DFT-LDA gives Sn-doped rutile TiO2 (1 Sn replacing Ti in 8 formula units) ((110) epi layer, fully strained to MoO2, sp. gr. Cm, ideal rutile cell setting, a ≤ b) (remark: not checked against measurements; the cell is polar, so this may be a frozen ferroelectric's response; undoped rutile TiO2 comes out much too soft; includes local shifts around the defects) a P_ionic from formal oxidation states of 6.4 μC cm⁻².
DFT (PBEsol) predicts that the perovskite modification of SrTiO3 ((001) film coherently strained to SrVO3, space group I4cm, pseudocubic axes with a ≤ b) (remark: not checked against measurements; the cell is polar, so this may be a frozen ferroelectric's response; omits the quantum motion that keeps real SrTiO3 non-polar) has a P_ionic from formal oxidation states of 16.8 μC cm⁻².
DFT (PBEsol) predicts that Sr3Ti2O7 in the Ruddlesden-Popper structure with 1 substitutional Hf on the Ti sublattice per 2-formula-unit cell (stress-free, space group C2, the ideal Ruddlesden-Popper cell's axes a ≤ b) (remark: not checked against measurements; the cell is polar, so this may be a frozen ferroelectric's response; its symmetry isn't settled; includes local shifts around the defects) has a P_ionic from formal oxidation states of 1.5 μC cm⁻².
r²SCAN+rVV10 gives perovskite-type SrHfO3 with 2 Nb on the Hf sublattice and 1 vacancy on the Sr sublattice per 8 formula units (most stable configuration found, fully relaxed, P1 symmetry, pseudocubic a ≤ b ≤ c) (remark: not checked against measurements; the cell is polar, so this may be a frozen ferroelectric's response; includes local shifts around the defects) a P_ionic from formal oxidation states of 3.4 μC cm⁻².
DFT (PBEsol) gives Hf-doped rutile TiO2 (1 Hf replacing Ti in 8 formula units) ((110) film at +2% biaxial strain, space group Cm, the ideal rutile cell's axes a ≤ b) (remark: not checked against measurements; functionals disagree on whether it's polar; for one orientation of the dopants; the cell is polar, so this may be a frozen ferroelectric's response; undoped rutile TiO2 comes out much too soft; includes local shifts around the defects) a P_ionic from formal oxidation states of 10.5 μC cm⁻².
DFT-LDA predicts that aluminum- and vanadium-doped TiO2 anatase (1 Al and 1 V in place of titanium in 8 formula units) (most stable ordering identified (P-42m), optimized at zero stress, undistorted anatase axes labeled so that a ≤ b) (remark: not checked against measurements; functionals disagree on whether it's polar; includes local shifts around the defects) has a P_ionic from formal oxidation states of 0.0 μC cm⁻².
DFT (PBEsol) gives rutile TiO2 ((111) film clamped to the lattice of SnO2, space group Cc, the ideal rutile cell's axes a ≤ b) (remark: not checked against measurements; the cell is polar, so this may be a frozen ferroelectric's response; undoped rutile TiO2 comes out much too soft) a P_ionic from formal oxidation states of 31.0 μC cm⁻².
r²SCAN+rVV10 predicts that Zr-doped rutile TiO2 (1 Zr replacing Ti in 8 formula units) ((110) film at +2% biaxial strain, space group Cm, the ideal rutile cell's axes a ≤ b) (remark: not checked against measurements; functionals disagree on how polar it is; for one orientation of the dopants; the cell is polar, so this may be a frozen ferroelectric's response; its symmetry isn't settled; undoped rutile TiO2 comes out much too soft; includes local shifts around the defects) has a P_ionic from formal oxidation states of 1.0 μC cm⁻².
r²SCAN+rVV10 gives the rutile polymorph of TiO2 ((100) film strained 25% of the way to the lattice of MoO2, space group Pnnm, the ideal rutile cell's axes) (remark: not checked against measurements; undoped rutile TiO2 comes out much too soft) a P_ionic from formal oxidation states of 0.0 μC cm⁻².
DFT-LDA predicts that rutile TiO2 with 1 Ti replaced by Be and 2 interstitial hydrogen in a supercell of 8 formula units (most stable configuration found, cell and ions fully relaxed, P1 symmetry, ideal rutile axes (a ≤ b)) (remark: not checked against measurements; the rutile cell is partly reconstructed; the cell is polar, so this may be a frozen ferroelectric's response; undoped rutile TiO2 comes out much too soft; includes local shifts around the defects) has a P_ionic from formal oxidation states of 16.9 μC cm⁻².
DFT-LDA predicts that perovskite SrTiO3 with 1 Ce for Ti in 8 formula units (stress-free, space group R3, pseudocubic axes a ≤ b ≤ c) (remark: not checked against measurements; the cell is polar, so this may be a frozen ferroelectric's response; omits the quantum motion that keeps real SrTiO3 non-polar; includes local shifts around the defects) has a P_ionic from formal oxidation states of 23.2 μC cm⁻².
r²SCAN+rVV10 predicts that a Ruddlesden-Popper Sr3Ti2O7 supercell (2 f.u.) containing 1 La and 1 Na on the Sr sublattice (lowest arrangement found, stress-free, space group P1, the ideal Ruddlesden-Popper cell's axes a ≤ b) (remark: not checked against measurements; the cell is polar, so this may be a frozen ferroelectric's response; includes local shifts around the defects) has a P_ionic from formal oxidation states of 6.7 μC cm⁻².
r²SCAN+rVV10 predicts that rutile TiO2 with 1 Ti replaced by Sr and 1 oxygen vacancy in a supercell of 16 formula units (lowest-energy arrangement identified, zero stress, space group Cm (No. 8), axes of the ideal rutile cell with a ≤ b) (remark: not checked against measurements; the rutile cell is partly reconstructed; the rutile cell can't hold a distortion that may lower it; the cell is polar, so this may be a frozen ferroelectric's response; undoped rutile TiO2 comes out much too soft; includes local shifts around the defects) has a P_ionic from formal oxidation states of 13.5 μC cm⁻².
r²SCAN+rVV10 predicts that S-doped rutile TiO2 (1 S replacing O in 8 formula units) (stress-free, space group Cm, the ideal rutile cell's axes a ≤ b) (remark: not checked against measurements; the cell is polar, so this may be a frozen ferroelectric's response; undoped rutile TiO2 comes out much too soft; includes local shifts around the defects) has a P_ionic from formal oxidation states of 28.7 μC cm⁻².
DFT-LDA predicts that perovskite SrTiO3 with 1 Hf for Ti in 4 formula units (stress-free, space group P1, pseudocubic axes a ≤ b ≤ c) (remark: not checked against measurements; the cell is polar, so this may be a frozen ferroelectric's response; its symmetry isn't settled; omits the quantum motion that keeps real SrTiO3 non-polar; includes local shifts around the defects) has a P_ionic from formal oxidation states of 8.4 μC cm⁻².
r²SCAN+rVV10 predicts that anatase-type TiO2 doped with 1 Ti-site Al and 1 O-site Cl per 16 formula units (most stable arrangement identified, P1 cell fully relaxed at 0 GPa, ideal anatase axis convention with a ≤ b) (remark: not checked against measurements; the cell is polar, so this may be a frozen ferroelectric's response; includes local shifts around the defects) has a P_ionic from formal oxidation states of 4.5 μC cm⁻².
DFT-LDA predicts that the rutile polymorph of TiO2 ((100) film clamped to the lattice of IrO2, space group Pnn2, the ideal rutile cell's axes) (remark: not checked against measurements; the cell is polar, so this may be a frozen ferroelectric's response; undoped rutile TiO2 comes out much too soft) has a P_ionic from formal oxidation states of 43.1 μC cm⁻².
r²SCAN+rVV10 gives perovskite BaTiO3 with 1 Zr for Ti in 8 formula units (stress-free, space group R3m, pseudocubic axes a ≤ b ≤ c) (remark: not checked against measurements; the cell is polar, so this may be a frozen ferroelectric's response; includes local shifts around the defects) a P_ionic from formal oxidation states of 21.4 μC cm⁻².
DFT (PBEsol) gives (Sc + V)-doped rutile TiO2 (8-f.u. cell, Ti sites substituted with 1 Sc and 1 V) (most stable configuration found, cell and ions fully relaxed, P1 symmetry, ideal rutile axes (a ≤ b)) (remark: not checked against measurements; the cell is polar, so this may be a frozen ferroelectric's response; undoped rutile TiO2 comes out much too soft; includes local shifts around the defects) a P_ionic from formal oxidation states of 15.4 μC cm⁻².
r²SCAN+rVV10 gives perovskite SrTiO3:Zr (2 Zr_Ti per 8 f.u.) (1 SQS, stress = 0, SG Cc, pseudocubic a ≤ b ≤ c) (remark: not checked against measurements; the cell is polar, so this may be a frozen ferroelectric's response; omits the quantum motion that keeps real SrTiO3 non-polar; includes local shifts around the defects) a P_ionic from formal oxidation states of 15.2 μC cm⁻².
DFT-LDA predicts that RP-phase Ca3Ti2O7 ((001) film at -2% biaxial strain, space group Cmc21, the ideal Ruddlesden-Popper cell's axes a ≤ b) (remark: not checked against measurements; the cell is polar, so this may be a frozen ferroelectric's response) has a P_ionic from formal oxidation states of 6.8 μC cm⁻².
DFT (PBEsol) gives perovskite BaZrO3:Ca (6 Ca_Ba per 8 f.u.) (stress-free crystal modeled by one SQS with P42mc symmetry, pseudocubic lattice constants a ≤ b ≤ c) (remark: not checked against measurements; the perovskite cell's tilts and polarity may come from its cation order; the cell is polar, so this may be a frozen ferroelectric's response; includes local shifts around the defects) a P_ionic from formal oxidation states of 16.2 μC cm⁻².
DFT (PBEsol) predicts that (La, Ga) co-substituted perovskite SrTiO3 (1 La on Sr sites and 1 Ga on Ti sites per 8 formula units) (one special quasirandom structure, stress-free, space group P1, pseudo-cubic axes ordered a ≤ b ≤ c) (remark: not checked against measurements; functionals disagree on how polar it is; the cell is polar, so this may be a frozen ferroelectric's response; omits the quantum motion that keeps real SrTiO3 non-polar; includes local shifts around the defects) has a P_ionic from formal oxidation states of 4.9 μC cm⁻².
DFT-LDA predicts that a periodic (111) heterostructure of alternating SrTiO3 and CaZrO3 perovskite layers (3 and 1 cation planes in turn, stress-free, space group R3, pseudocubic axes a ≤ b ≤ c) (remark: not checked against measurements; the cell is polar, so this may be a frozen ferroelectric's response; omits the quantum motion that keeps real SrTiO3 non-polar) has a P_ionic from formal oxidation states of 21.6 μC cm⁻².